{"formula": "gas-phase dissociative ionization e⁻ + Hf(NMe2)3(OSiH3) → Hf(NMe2)2(OSiH3)⁺ + NMe2 + 2 e⁻", "xc": "r2SCAN-D4//ωB97X-D3(BJ)", "remark": "not checked against measurements", "thermochemical onset at 0 K [eV]": 9.54}
{"formula": "gas-phase ion-pair formation e⁻ + Co(C2Me2)(CO)2(NO) → Co(C2Me2)(CO)2⁺ + NO⁻ + e⁻", "case": "C2Me2: 2-butyne", "xc": "ωB97M-V//ωB97X-D3(BJ)", "remark": "not checked against measurements; far from the other functionals; spin-contaminated", "thermochemical onset at 0 K [eV]": 7.23}
{"formula": "the gas-phase dissociative ionization e⁻ + YH(OiPr)2 → Y(OiPr)2⁺ + H + 2 e⁻", "xc": "PBE0-D3(BJ)//ωB97X-D3(BJ)", "remark": "not checked against measurements", "thermochemical onset at 0 K [eV]": 8.07}
{"formula": "gas-phase dissociative ionization e⁻ + PtCl2(PMe3) → PtCl(PMe3) + Cl⁺ + 2 e⁻", "xc": "ωB97M-V//ωB97X-D3(BJ)", "remark": "not checked against measurements; includes a large, rough spin-orbit shift", "thermochemical onset at 0 K [eV]": 16.33}
{"formula": "the gas-phase dissociative ionization e⁻ + LaCl2(NEtMe) → LaCl2⁺ + NEtMe + 2 e⁻", "xc": "CCSD(T)//ωB97X-D3(BJ)", "remark": "not checked against measurements", "thermochemical onset at 0 K [eV]": 9.82}
{"formula": "gas-phase dissociative ionization e⁻ + Zr(OMe)4(NHMe2) → Zr(OMe)4⁺ + HNMe2 + 2 e⁻", "xc": "r2SCAN-D4//ωB97X-D3(BJ)", "remark": "not checked against measurements", "thermochemical onset at 0 K [eV]": 9.36}
{"formula": "gas-phase dissociative ionization e⁻ + BCpMe2 → BCpMe + CH3⁺ + 2 e⁻", "xc": "CCSD(T)//ωB97X-D3(BJ)", "remark": "not checked against measurements", "thermochemical onset at 0 K [eV]": 13.97}
{"formula": "the gas-phase dissociative ionization e⁻ + NbF5(py) → NbF5 + pyridine⁺ + 2 e⁻", "case": "py: pyridine", "xc": "B2GP-PLYP-D3(BJ)//ωB97X-D3(BJ)", "remark": "not checked against measurements", "thermochemical onset at 0 K [eV]": 10.52}
{"formula": "gas-phase ion-pair formation e⁻ + LaCp2H → LaCpH⁺ + Cp⁻ + e⁻", "xc": "PBE0-D3(BJ)//ωB97X-D3(BJ)", "remark": "not checked against measurements", "thermochemical onset at 0 K [eV]": 7.45}
{"formula": "gas-phase dissociative ionization e⁻ + TiH(vinyl)3 → TiH(vinyl)2⁺ + C2H3 + 2 e⁻", "xc": "B2GP-PLYP-D3(BJ)//ωB97X-D3(BJ)", "remark": "not checked against measurements", "thermochemical onset at 0 K [eV]": 9.64}
{"formula": "the gas-phase dissociative ionization e⁻ + ScCp2H → ScCpH⁺ + Cp + 2 e⁻", "xc": "B2GP-PLYP-D3(BJ)//ωB97X-D3(BJ)", "remark": "not checked against measurements", "thermochemical onset at 0 K [eV]": 10.49}
{"formula": "gas-phase ion-pair formation e⁻ + BMe2(OSiMe3) → BMe2⁺ + OSiMe3⁻ + e⁻", "xc": "CCSD(T)//ωB97X-D3(BJ)", "remark": "not checked against measurements", "thermochemical onset at 0 K [eV]": 9.52}
{"formula": "gas-phase dissociative ionization e⁻ + YCl3(NMe3) → YCl3 + NMe3⁺ + 2 e⁻", "xc": "B2GP-PLYP-D3(BJ)//ωB97X-D3(BJ)", "remark": "not checked against measurements", "thermochemical onset at 0 K [eV]": 9.57}
{"formula": "gas-phase dissociative electron attachment e⁻ + BBr3(NHMe2) → BBr3⁻ + HNMe2", "xc": "r2SCAN-D4//ωB97X-D3(BJ)", "remark": "not checked against measurements", "thermochemical onset at 0 K [eV]": 0.34}
{"formula": "gas-phase dissociative electron attachment e⁻ + CoCp(CO)(CNMe) → CoCp(CO) + CNMe⁻ (as loosely held pieces)", "case": "CNMe: methyl isocyanide", "xc": "r2SCAN-D4//ωB97X-D3(BJ)", "remark": "not checked against measurements; the double hybrid and the other functionals disagree", "thermochemical onset at 0 K [eV]": 1.98}
{"formula": "the gas-phase dissociative ionization e⁻ + Mn(iPr-amd)2 → Mn(iPr-amd) + iPr-amd⁺ (rearranged) + 2 e⁻", "case": "iPr-amd: N,N'-diisopropylacetamidinato", "xc": "PBE0-D3(BJ)//ωB97X-D3(BJ)", "remark": "not checked against measurements", "thermochemical onset at 0 K [eV]": 9.57}